Calculated properties

Crystal & Symmetry & Case & Theory & Remark & Result \\
\hline
SnGe11Si2 & Cm, no. 8 & neutral silicon vacancy (V_{Si}) (site 1 of 2), relative to the pure elements, supercell of 42 atoms & DFT (r2SCAN) & doubtful & formation enthalpy 2.50 eV \\
TlLiNa2Cl6 & R3, no. 146 & neutral sodium antisite on the thallium site (Na_{Tl}), 40-atom supercell & r2SCAN+D3(BJ)-ATM & - & total spin magnetic moment of the cell 2 μB; maximum local spin moment 0.460 μB \\